Calculated properties

Calculations on the complex formed by a substitutional fluorine impurity at the carbon site and the silicon vacancy in 4H-silicon carbide (4H polytype, charge -2, spin 1/2, on the hexagonal site of Si and the quasi-cubic site of C, about C1 symmetry, nucleus: Si with 4 C at 1.83 to 1.91 Å, 1.83 Å from the atom with the most spin) with PBEsol on HSE06 geometries (remark: the isotropic part lacks core polarization) yield an isotropic HFCC of ²⁹Si of 20.9 MHz and an axial component b of the ²⁹Si hyperfine tensor (A∥ = a + 2b) of 0.34 MHz.

With r2SCAN+rVV10, we obtain for the InMe3/Pt(111) adsorption system with no coadsorbates (coverage 0.94 per nm², reacted: split into InCH3 (on Pt) and 2 × CH3 (on Pt), 2 In-C bonds opened) a Σq_Bader over the original adsorbate atoms of 0.70 e and a change in work function on adsorption (ΔΦ) of -1.15 eV.

With transition-state theory on r2SCAN+rVV10, we obtain for the reaction OH* + triazole → C2H2N3* + H2O (triazole = 1,2,4-triazole) on amorphous Al2O3 with 7.2×10¹⁴ OH/cm² (1.11 nm² supercell, gas pressure 10 Pa) (remark: this method missed its lab check on sticking probabilities; a lower path may exist; one patch of a glass that a learned potential made; other bonds change too; the slab has a lower form) a log10 of the reverse rate constant in s⁻¹ at 250 °C of 11.5 and a log10 of the reactive sticking probability at 250 °C of -2.7.

Calculations on the reaction Ta-O + HF → Ta-F + H-O of one molecule with one Ta-O bond in amorphous Ta2O5 (lowest found in a search over such bonds) with r2SCAN+rVV10 (remark: barely checked against measurements; a learned potential made the glass; probably about 0.2 eV too low, to judge by coupled cluster on molecules; the search is unsure in glasses with a metal; the molecule may have easier ways to react; the attacked bond doesn't fully break) yield an energy of the transition state with respect to the separated reactants (free molecule and glass) of -0.42 eV.

Calculations on In migration by the vacancy mechanism in MgO (space group Fm-3m) (path: the lowest for long-range travel, on Mg's site, paired with a vacancy of Mg, charge -1) with HSE06 (remark: a rival form or path lies close; not checked against measurements) yield an activation volume for migration (positive when the barrier increases with pressure) of 2.8 Å3, a strain derivative of the migration barrier for biaxial strain in the (001) plane (tensile positive), minimum over orientations of -114 meV/%, a strain derivative of the migration barrier for biaxial strain in the (001) plane (tensile positive), maximum over orientations of -2 meV/%, a smallest signed change in migration barrier per unit tensile strain over all orientations, uniaxial stress along [110] of -166 meV/% and a largest (most positive) strain coefficient of the migration energy among orientations, under uniaxial tension along [110] of 57 meV/%.

Calculations on a Zn atom (bonded to 4 O; 3.55 Å from the defect) at interstitial H (charge -1; as H on metal; nearest metals In at 1.9 Å, Ga at 2.0 Å, Ga at 2.1 Å, Ga at 2.8 Å and Zn at 3.4 Å) in amorphous oxide with a metal composition of In:Ga:Zn = 4:2:3 with HSE06 on r2SCAN geometries (remark: such values missed their lab check; a learned potential made the glass; usually not the lowest form at this charge) yield a nuclear quadrupole coupling constant C_Q of ⁶⁷Zn of -26.2 MHz.

Calculations on the aqueous conversion of [VO2Cl(H2O)3] (distorted octahedral, singlet) to [VOCl(OH)2] (tetrahedral, singlet) (balanced by liquid water) with r2SCAN-D4/SMD//B3LYP-D4 with no outer waters (remark: not checked against measurements) yield a ΔG° at 25 °C of -25.8 kJ mol⁻¹.

With B2GP-PLYP-D3(BJ)//ωB97X-D3(BJ), we obtain for the gas-phase dissociation Ti(NH2)2(NMe2)2 → Ti(NH2)(NMe2)2 + NH2 (remark: not checked against measurements) a bond strength (BDE, 0 K) of 3.91 eV.